{"formula": "Cd₂Mg₂STe₃", "sg": "P3m1, trigonal", "xc": "DFT (PBEsol)", "remark": "without LO-TO splitting", "highest optical phonon frequency at Γ [1/cm]": 287}
{"formula": "Ag₂InAlTe₂Se₂", "sg": "P1, triclinic", "xc": "DFT (PBEsol)", "remark": "without LO-TO splitting", "highest optical phonon frequency at Γ [1/cm]": 334}
{"formula": "Y₂AlInO₆", "sg": "P2₁/c, monoclinic", "xc": "DFT (PBEsol)", "remark": "without LO-TO splitting", "highest optical phonon frequency at Γ [1/cm]": 647}
{"formula": "Sc2Ni3Pt", "sg": "R-3m", "xc": "SevenNet-l3i5 (machine-learned potential)", "remark": "without LO-TO splitting", "highest optical phonon frequency at Γ [1/cm]": 327}
{"formula": "FePt₂Ni", "sg": "P4/mmm, tetragonal", "case": "+1% (001) biaxial strain, out-of-plane dimension fixed", "xc": "r2SCAN meta-GGA", "remark": "without LO-TO splitting", "highest optical phonon frequency at Γ [1/cm]": 220}
{"formula": "NiCu₂", "sg": "P3̄m1, trigonal", "case": "+2.25% uniaxial deformation along [112̄0]", "xc": "r2SCAN meta-GGA", "remark": "without LO-TO splitting", "highest optical phonon frequency at Γ [1/cm]": 262}
{"formula": "ordered SrAs₀.₂₅P₂.₇₅", "sg": "P1, triclinic", "case": "at the lattice parameters of Ba₄AsP₁₁", "xc": "HSE06 hybrid DFT", "remark": "without LO-TO splitting", "highest optical phonon frequency at Γ [1/cm]": 472}
{"formula": "V₂RuNiSn₂", "sg": "I4̄2d, tetragonal", "xc": "DFT (PBEsol)", "remark": "without LO-TO splitting", "highest optical phonon frequency at Γ [1/cm]": 279}
{"formula": "MoPAs", "sg": "Cmc2₁, orthorhombic", "case": "-2.25% (001) biaxial strain, out-of-plane dimension fixed", "xc": "r2SCAN meta-GGA", "remark": "without LO-TO splitting", "highest optical phonon frequency at Γ [1/cm]": 469}
{"formula": "Ta₂VMoGa₂", "sg": "P4̄m2, tetragonal", "xc": "PET-OMat-S (machine-learned potential)", "remark": "without LO-TO splitting", "highest optical phonon frequency at Γ [1/cm]": 284}
{"formula": "Pb₄MgS₃Se₂", "sg": "I4mm, tetragonal", "case": "at the lattice parameters of Pb₄CdS₃Se₂", "xc": "PET-OMat-S (machine-learned potential)", "remark": "without LO-TO splitting", "highest optical phonon frequency at Γ [1/cm]": 265}
{"formula": "IrAgTe₄", "sg": "P2/m, monoclinic", "case": "at 1 GPa", "xc": "PET-OMAD-S (machine-learned potential)", "remark": "without LO-TO splitting", "highest optical phonon frequency at Γ [1/cm]": 176}
{"formula": "ZrSbSe", "sg": "Immm, orthorhombic", "xc": "DFT-LDA", "remark": "without LO-TO splitting", "highest optical phonon frequency at Γ [1/cm]": 254}
{"formula": "Mg₃Sc₄Zr", "sg": "P4/mmm, tetragonal", "xc": "DFT (PBEsol)", "remark": "without LO-TO splitting", "highest optical phonon frequency at Γ [1/cm]": 260}
{"formula": "MgLaCuAu", "sg": "R3m, rhombohedral", "xc": "DFT (PBEsol)", "remark": "without LO-TO splitting", "highest optical phonon frequency at Γ [1/cm]": 269}
{"formula": "ZrNbAl", "sg": "P63/mmc", "xc": "HSEsol", "remark": "without LO-TO splitting", "highest optical phonon frequency at Γ [1/cm]": 360}
{"formula": "Ge₂P₂Te₅", "sg": "P3̄m1, trigonal", "xc": "rVV10", "remark": "without LO-TO splitting", "highest optical phonon frequency at Γ [1/cm]": 243}
{"formula": "BaLaS2F", "sg": "P4/nmm", "xc": "optPBE-vdW", "remark": "without LO-TO splitting", "highest optical phonon frequency at Γ [1/cm]": 360}
{"formula": "Li₂MgSnSe₄", "sg": "I4̄, tetragonal", "xc": "r2SCAN meta-GGA", "remark": "without LO-TO splitting", "highest optical phonon frequency at Γ [1/cm]": 340}
{"formula": "Nb3Au", "sg": "P4/mmm", "xc": "r2SCAN meta-GGA", "remark": "without LO-TO splitting", "highest optical phonon frequency at Γ [1/cm]": 240}
{"formula": "TiPt₄Al", "sg": "Cmmm, orthorhombic", "case": "at the lattice parameters of TiCu₄Al", "xc": "DFT (PBEsol)", "remark": "without LO-TO splitting", "highest optical phonon frequency at Γ [1/cm]": 391}
{"formula": "ordered W₀.₇₅Mo₀.₂₅N", "sg": "P3m1, trigonal", "xc": "DFT (PBEsol)", "remark": "without LO-TO splitting", "highest optical phonon frequency at Γ [1/cm]": 742}
{"formula": "BiCuSeO", "sg": "P4/nmm, tetragonal", "xc": "DFT (PBEsol)", "remark": "without LO-TO splitting", "highest optical phonon frequency at Γ [1/cm]": 416}
{"formula": "Hg₅S₂Se₂Te", "sg": "R3m, rhombohedral", "xc": "r2SCAN meta-GGA", "remark": "without LO-TO splitting", "highest optical phonon frequency at Γ [1/cm]": 256}